Calculated properties

stannite Cu2HgSnS4, Ni-on-Hg substitution (Ni_{Hg}), site fraction 1/4
functional: DFT-PBEsol
remark: doubtful: the moment doesn't fit the electron count, so bands are partly filled on this k-mesh
total spin moment m_s of the cell: 1.111 Bohr magnetons
largest atomic spin magnetic moment: 0.593 Bohr magnetons

Hf2Sn2S5Se3 in #156, As-on-S substitution (As_{S}) (site 4 of 5), site fraction 1/15
functional: r²SCAN+D3(BJ)
remark: doubtful: the moment doesn't fit the electron count, so bands are partly filled on this k-mesh
total spin moment m_s of the cell: 0.750 Bohr magnetons
largest atomic spin magnetic moment: 0.126 Bohr magnetons

Mg3Cd2Zn3O8 in #6, neutral Cd vacancy (V_{Cd}) (site 2 of 2), 32-site supercell
functional: DFT-PBEsol
total spin moment m_s of the cell: 2 Bohr magnetons
largest atomic spin magnetic moment: 0.435 Bohr magnetons

Cu2CoCrO4 in #12, F-on-O substitution (F_{O}) (next to 3 Co and 1 Cu), site fraction 1/16
functional: optB88-vdW
total spin moment m_s of the cell: 1 Bohr magnetons
largest atomic spin magnetic moment: 2.620 Bohr magnetons

BaH4O2Br2 in #15, neutral H vacancy (V_{H}) (site 2 of 2), 36-site supercell
functional: DFT (LDA)
total spin moment m_s of the cell: 1 Bohr magnetons
largest atomic spin magnetic moment: 0.483 Bohr magnetons

In4GaN5 in R3m, neutral N vacancy (site 3 of 5), 30-atom cell
functional: r²SCAN+D3(BJ)
remark: doubtful
total spin moment m_s of the cell: 0.465 Bohr magnetons
largest atomic spin magnetic moment: 0.027 Bohr magnetons

two-layer pseudowollastonite (calcium metasilicate), B-on-Si substitution (B_{Si}) (site 1 of 2), site fraction 1/6
functional: DFT (r2SCAN)
total spin moment m_s of the cell: 1 Bohr magnetons
largest atomic spin magnetic moment: 0.361 Bohr magnetons

Ti3Si5C8 in #156, P-on-Si substitution (P_{Si}) (site 1 of 5), 20% P doping
functional: DFT (r2SCAN)
remark: doubtful
total spin moment m_s of the cell: 0.169 Bohr magnetons
largest atomic spin magnetic moment: 0.076 Bohr magnetons

MgGa2SnN4 in #6, C-on-N substitution (C_{N}) (next to 3 Ga and 1 Mg), site fraction 1/16
functional: DFT (r2SCAN)
total spin moment m_s of the cell: 1 Bohr magnetons
largest atomic spin magnetic moment: 0.510 Bohr magnetons

delafossite copper indium oxide, Mo-on-In substitution (Mo_{In}), site fraction 1/7
functional: PBEsol+SOC
total spin moment m_s of the cell: 2.92 Bohr magnetons
largest atomic spin magnetic moment: 2.320 Bohr magnetons
largest magnitude of the atomic orbital moment μ_L: 0.076 Bohr magnetons

copper metasilicate in #51, As-on-Cu substitution (As_{Cu}), site fraction 1/6
functional: r²SCAN+rVV10
remark: not the ground state
total spin moment m_s of the cell: 4 Bohr magnetons
largest atomic spin magnetic moment: 0.697 Bohr magnetons

Sc2SSe2 in #71, As-on-Se substitution (As_{Se}), 10% As doping
functional: DFT (r2SCAN)
total spin moment m_s of the cell: 1 Bohr magnetons
largest atomic spin magnetic moment: 0.411 Bohr magnetons